Computed values

With DFT-r2SCAN, we obtain for an O atom (bonded to 2 Ga and 2 Zn at 1.90 to 2.10 Å) in melt-quenched amorphous InGaZnO4 (quench rate 270 K/ps) (non-defective cell, melt-quench realization 8) (remark: such values missed their lab check; a learned potential made the glass) a ¹⁷O quadrupolar coupling constant C_Q of -2.09 MHz and an asymmetry parameter of the nuclear quadrupole interaction of 0.10.
Calculations on an O atom (bonded to 3 In and 1 Zn; 3.10 Å from the defect) at an O vacancy (charge 0; the missing O was bonded to 4 In; nearest metals In at 1.7 Å, In at 1.8 Å, In at 2.5 Å, Zn at 2.9 Å and In at 2.9 Å) in amorphous In-Zn-O with In:Zn = 1:2 with LAK on r²SCAN geometries (remark: such values missed their lab check; a learned potential made the glass; includes a lasting rearrangement of the glass) yield a ¹⁷O quadrupolar coupling constant C_Q of -1.91 MHz.
With LAK on r²SCAN geometries, we obtain for an O atom (bonded to 2 In and 1 Ga; 3.05 Å from the defect) at an O vacancy (charge 0; the missing O was bonded to 3 In and 1 Ga; nearest metals Ga at 1.4 Å, In at 1.8 Å, In at 2.3 Å, In at 2.9 Å and Ga at 3.7 Å) in amorphous In-Ga-Zn oxide (In:Ga:Zn = 3:2:1) (remark: such values missed their lab check; a learned potential made the glass; the structure isn't a minimum in HSE06) a ¹⁷O quadrupolar coupling constant C_Q of 4.04 MHz.
With HSE06 on r²SCAN geometries, we obtain for an O atom (bonded to 5 In; to 4 In without the defect; 2.83 Å from the defect) at an O vacancy (charge +2; the missing O was bonded to 4 In; nearest metals In at 2.1 Å, In at 2.2 Å, In at 2.3 Å, In at 2.7 Å and In at 3.5 Å) in amorphous In2O3 (remark: such values missed their lab check; a learned potential made the glass; the structure isn't a minimum in HSE06; includes a lasting rearrangement of the glass) a ¹⁷O quadrupolar coupling constant C_Q of -1.56 MHz.
Calculations on an O atom (bonded to 2 In and 1 Ga at 1.85 to 2.14 Å) in amorphous In-Ga-Zn-O (In:Ga:Zn = 1:4:1) (non-defective cell, melt-quench realization 2) with DFT-r2SCAN (remark: such values missed their lab check; a learned potential made the glass) yield a ¹⁷O quadrupolar coupling constant C_Q of 5.24 MHz and an asymmetry parameter of the nuclear quadrupole interaction of 0.41.
With r²SCAN with semicore states, we obtain for an O atom (bonded to 2 Ga and 1 Zn at 1.80 to 1.97 Å) in amorphous Ga-Zn oxide (Ga:Zn = 1:5) (defect-free, quenched sample 1) (remark: such values missed their lab check; a learned potential made the glass) a ¹⁷O quadrupolar coupling constant C_Q of 5.51 MHz.
Calculations on an O atom (bonded to 2 In and 2 Zn at 2.02 to 2.39 Å) in amorphous In-Ga-Zn oxide (In:Ga:Zn = 3:1:2) (defect-free, quenched sample 5) with LAK on r²SCAN geometries (remark: such values missed their lab check; a learned potential made the glass) yield a ¹⁷O quadrupolar coupling constant C_Q of 4.15 MHz.
With HSE06 on r²SCAN geometries, we obtain for an O atom (bonded to 3 In and 1 Ga; 2.79 Å from the defect) at an O vacancy (charge 0; the missing O was bonded to 4 In; nearest metals In at 1.7 Å, In at 1.9 Å, In at 2.4 Å, In at 2.7 Å and In at 3.5 Å) in amorphous In-Ga-Zn-O (In:Ga:Zn = 4:1:1) (remark: such values missed their lab check; a learned potential made the glass) a ¹⁷O quadrupolar coupling constant C_Q of 4.30 MHz.
Calculations on an O atom (bonded to 3 In and 1 Zn; 3.11 Å from the defect) at an O vacancy (charge +2; the missing O was bonded to 3 In and 1 Zn; nearest metals Zn at 1.9 Å, In at 2.3 Å, In at 2.6 Å, In at 2.7 Å and In at 3.2 Å) in amorphous In-Zn oxide (In:Zn = 2:1) with LAK on r²SCAN geometries (remark: such values missed their lab check; a learned potential made the glass) yield a ¹⁷O quadrupolar coupling constant C_Q of -2.33 MHz.
With r²SCAN with semicore states, we obtain for an O atom (bonded to 3 In at 2.02 to 2.16 Å) in amorphous In-Zn oxide (In:Zn = 1:1) (defect-free, quenched sample 1) (remark: such values missed their lab check; a learned potential made the glass) a ¹⁷O quadrupolar coupling constant C_Q of 5.29 MHz.
Calculations on an O atom (bonded to 1 In and 3 Zn at 1.95 to 2.12 Å) in amorphous In-Ga-Zn-O (In:Ga:Zn = 1:3:2) (non-defective cell, melt-quench realization 7) with HSE06 on r²SCAN geometries (remark: such values missed their lab check; a learned potential made the glass; the sign means little, as η is near 1) yield a ¹⁷O quadrupolar coupling constant C_Q of -2.12 MHz.
Calculations on an O atom (bonded to 1 In and 2 Zn; 3.86 Å from the defect) at an O vacancy holding one H (charge +1; as H on metal; the missing O was bonded to 1 Ga and 2 Zn; nearest metals Ga at 1.7 Å, Zn at 1.9 Å, Zn at 2.9 Å, Ga at 3.4 Å and Zn at 3.4 Å) in amorphous In-Ga-Zn-O (In:Ga:Zn = 1:1:4) with HSE06 on r²SCAN geometries (remark: such values missed their lab check; a learned potential made the glass) yield a ¹⁷O quadrupolar coupling constant C_Q of -3.39 MHz.
With HSE06 on r²SCAN geometries, we obtain for an O atom (bonded to 3 In at 2.05 to 2.17 Å) in amorphous In-Zn-O with In:Zn = 5:1 (non-defective cell, melt-quench realization 1) (remark: such values missed their lab check; a learned potential made the glass) a ¹⁷O quadrupolar coupling constant C_Q of -4.87 MHz.
Calculations on an O atom (bonded to 2 In and 2 Zn; 3.21 Å from the defect) at interstitial H (charge +1; as a hydroxyl; nearest metals Zn at 2.3 Å, Zn at 2.4 Å, Ga at 2.5 Å, In at 2.9 Å and In at 2.9 Å) in amorphous In-Ga-Zn-O (In:Ga:Zn = 2:1:3) with DFT-r2SCAN (remark: such values missed their lab check; a learned potential made the glass) yield a ¹⁷O quadrupolar coupling constant C_Q of -1.36 MHz and an asymmetry parameter of the nuclear quadrupole interaction of 0.52.
With LAK on r²SCAN geometries, we obtain for an O atom (bonded to 2 In and 1 Ga; 1.66 Å from the defect) at interstitial H (charge -1; as a hydroxyl; nearest metals Ga at 2.4 Å, In at 2.6 Å, In at 2.6 Å, In at 2.6 Å and In at 2.9 Å) in amorphous In-Ga-Zn-O (In:Ga:Zn = 2:2:1) (remark: such values missed their lab check; a learned potential made the glass; it may ionize in a larger cell; metals trap two of the electrons, and in HSE06 such forms are almost never as stable as charge +1) a ¹⁷O quadrupolar coupling constant C_Q of 3.86 MHz.
Calculations on an O atom (bonded to 1 In and 3 Zn at 1.92 to 2.10 Å) in amorphous In-Zn-O with In:Zn = 1:5 (non-defective cell, melt-quench realization 2) with DFT-r2SCAN (remark: such values missed their lab check; a learned potential made the glass) yield a ¹⁷O quadrupolar coupling constant C_Q of -1.55 MHz and an asymmetry parameter of the nuclear quadrupole interaction of 0.28.
Calculations on an O atom (bonded to 1 In and 3 Zn at 1.87 to 2.26 Å) in amorphous In-Ga-Zn-O (In:Ga:Zn = 1:1:2) (non-defective cell, melt-quench realization 1) with LAK on r²SCAN geometries (remark: such values missed their lab check; a learned potential made the glass) yield a ¹⁷O quadrupolar coupling constant C_Q of 1.41 MHz.
Calculations on an O atom (bonded to 2 In and 1 Zn; 3.51 Å from the defect) at interstitial H (charge +1; as a hydroxyl; nearest metals Ga at 2.3 Å, Zn at 2.4 Å, Ga at 2.5 Å, Zn at 2.7 Å and Ga at 2.9 Å) in amorphous In-Ga-Zn-O (In:Ga:Zn = 1:2:1) with DFT-r2SCAN (remark: such values missed their lab check; a learned potential made the glass) yield a ¹⁷O quadrupolar coupling constant C_Q of 3.22 MHz and an asymmetry parameter of the nuclear quadrupole interaction of 0.53.
With LAK on r²SCAN geometries, we obtain for an O atom (bonded to 4 In; 3.26 Å from the defect) at an O vacancy holding one H (charge +1; as H on metal; the missing O was bonded to 2 In, 1 Ga and 1 Zn; nearest metals Ga at 2.0 Å, In at 2.3 Å, In at 2.5 Å, Zn at 2.5 Å and In at 3.4 Å) in amorphous In-Ga-Zn oxide (In:Ga:Zn = 5:1:3) (remark: such values missed their lab check; a learned potential made the glass; the sign means little, as η is near 1) a ¹⁷O quadrupolar coupling constant C_Q of -1.73 MHz.
Calculations on an O atom (bonded to 4 In; 2.99 Å from the defect) at an O vacancy (charge 0; the missing O was bonded to 3 In; nearest metals In at 1.7 Å, In at 2.0 Å, In at 2.1 Å, In at 3.7 Å and In at 3.7 Å) in amorphous In-Ga-O with In:Ga = 3:1 with HSE06 on r²SCAN geometries (remark: such values missed their lab check; a learned potential made the glass; the structure isn't a minimum in HSE06; it may ionize in a larger cell) yield a ¹⁷O quadrupolar coupling constant C_Q of 3.27 MHz.
Calculations on an O atom (bonded to 1 In and 2 Ga; to 2 In and 1 Ga without the defect; 2.50 Å from the defect) at an O vacancy holding two H (charge 0; as two H on metals; the missing O was bonded to 1 In and 2 Ga; nearest metals Ga at 1.9 Å, In at 2.4 Å, In at 3.1 Å, Ga at 3.3 Å and Ga at 3.4 Å) in amorphous In-Ga-O with In:Ga = 1:2 with LAK on r²SCAN geometries (remark: such values missed their lab check; a learned potential made the glass; includes a lasting rearrangement of the glass) yield a ¹⁷O quadrupolar coupling constant C_Q of 3.37 MHz.
With LAK on r²SCAN geometries, we obtain for an O atom (bonded to 1 Ga and 3 Zn; 2.80 Å from the defect) at interstitial H (charge -1; as H on metal; nearest metals Ga at 1.6 Å, Zn at 2.1 Å, In at 2.7 Å, Zn at 3.2 Å and Ga at 3.3 Å) in amorphous In-Ga-Zn-O (In:Ga:Zn = 1:3:6) (remark: such values missed their lab check; a learned potential made the glass; usually not the lowest form at this charge; includes a lasting rearrangement of the glass) a ¹⁷O quadrupolar coupling constant C_Q of 2.37 MHz.
With HSE06 on r²SCAN geometries, we obtain for an O atom (bonded to 3 Ga; 2.89 Å from the defect) at an O vacancy holding one H (charge +1; as H on metal; the missing O was bonded to 3 Ga; nearest metals Ga at 1.9 Å, Ga at 2.2 Å, Ga at 2.3 Å, Ga at 3.3 Å and Ga at 3.7 Å) in amorphous Ga2O3 (remark: such values missed their lab check; a learned potential made the glass) a ¹⁷O quadrupolar coupling constant C_Q of 5.66 MHz.
Calculations on an O atom (bonded to 2 In and 1 Zn at 1.92 to 2.13 Å) in amorphous In-Ga-Zn-O (In:Ga:Zn = 2:1:1) (non-defective cell, melt-quench realization 2) with HSE06 on r²SCAN geometries (remark: such values missed their lab check; a learned potential made the glass) yield a ¹⁷O quadrupolar coupling constant C_Q of 6.44 MHz.